DFT results

ordered BiI0.75Br0.25 (space group Cm) was studied in r²SCAN+D3(BJ), where its mean distance from I to its 2 nearest neighbours equals 3.111 Å and its mean distance from Br to its 2 nearest neighbours equals 2.939 Å.
Within PBE, HfSiC2 (space group R3m) is found to have a lattice constant a of 3.316 Å, a lattice constant c of 16.82 Å, a density of 7.168 g/cm³, a mean distance to the nearest neighbour of 1.979 Å and a shortest distance between two atoms of 1.901 Å.
Within PBEsol, TiTaRu4Al2 (space group R-3m) is found to have an elastic constant C33 of 394.7 GPa, an elastic constant C44 of 112.0 GPa, a Poisson's ratio (Hill average) of 0.299, a longitudinal speed of sound in a polycrystal of 6.216 km/s, a transverse speed of sound in a polycrystal of 3.331 km/s and an elastic Debye temperature of 459.2 K.
Within PBEsol, Cu2Al3 (space group C2/m) is found to have a calculated band gap of 0.0 eV.